Compound; Space group; Case; Method; Remark; Result
rutile SnO2; P42/mnm; Ta on Sn's site next to Zn on Sn's site, charge 0, spin 1/2, about Cs symmetry, nucleus: Sn with 6 O at 2.05 to 2.08 Å, 4.8 Å from the atom with the most spin, mean of 2 alike; HSE06; -; net spin on the atom (in its Voronoi cell) 0.000 electrons
ZB InP; -; In-on-P antisite defect, charge +3, spin 1/2, about Cs symmetry, nucleus: P with 4 In at 2.54 to 2.56 Å, 7.39 Å from the atom with the most spin, mean of 2 alike; PBEsol on HSE06 geometries; this charge is never the stable one; net spin on the atom (in its Voronoi cell) 0.017 electrons
rutile GeO₂; P4₂/mnm; Os atom occupying a Ge lattice site, charge +1, spin 3/2, about D2h symmetry, nucleus: Os with 6 O at 1.93 to 1.94 Å, part of the defect and with the most spin; r2SCAN on HSE06 geometries; the ground state is unsure; net spin on the atom (in its Voronoi cell) 1.963 electrons
4H-SiC; P63mc; Nb on Si's site, 4H polytype, charge -1, spin 1, on the quasi-cubic site of Si, about C3v symmetry, nucleus: C with 3 Si at 1.85 Å and 1 Nb at 2.23 Å, 2.23 Å from the atom with the most spin; r2SCAN on HSE06 geometries; -; net spin on the atom (in its Voronoi cell) 0.045 electrons
HfZrO4; Pc; Ga on Hf's site next to Ga on Hf's site, polar orthorhombic phase, Hf and Zr in alternate (001) planes, charge -1, spin 1/2, about C1 symmetry, nucleus: Hf with 7 O at 2.04 to 2.31 Å, 3.6 Å from the atom with the most spin; r2SCAN on HSE06 geometries; this charge is never the stable one; net spin on the atom (in its Voronoi cell) 0.000 electrons
α-GaN; -; Cd–Sn complex (Cd_Ga–Sn_Ga), charge +1, spin 1/2, about Cs symmetry, nucleus: Cd with 4 N at 2.13 to 2.25 Å, part of the defect, 2.25 Å from the atom with the most spin; HSE06; -; "net spin on the atom (in its Voronoi cell) 0.045 electrons; net s spin on the atom (in its PAW sphere) -0.016 electrons; net p spin on the atom (in its PAW sphere) 0.029 electrons; net d spin on the atom (in its PAW sphere) 0.040 electrons; net f spin on the atom (in its PAW sphere) 0.003 electrons"
monoclinic HfO2; P21/c; S on O's site next to W on Hf's site, charge 0, spin 1, on the O site with 3 Hf at a mean 2.08 Å, about C1 symmetry, nucleus: W with 6 O at 2.07 to 2.18 Å and 1 S at 2.28 Å, part of the defect and with the most spin; HSE06; -; "net spin on the atom (in its Voronoi cell) 1.481 electrons; net s spin on the atom (in its PAW sphere) 0.074 electrons; net p spin on the atom (in its PAW sphere) 0.006 electrons; net d spin on the atom (in its PAW sphere) 1.388 electrons"
diamond cubic Si; Fd3̄m; Te–F complex (Te_Si–Fᵢ), charge 0, spin 1/2, about C3v symmetry, nucleus: Si with 4 Si at 2.35 to 2.36 Å, 5.79 Å from the atom with the most spin, mean of 6 alike; r2SCAN on HSE06 geometries; "the cell is far too small for this state; sensitive to the k-mesh"; net spin on the atom (in its Voronoi cell) 0.007 electrons